r²SCAN gives Au3Cu3Sn5Sb (space group P3m1) a formation energy of -0.1 eV per atom.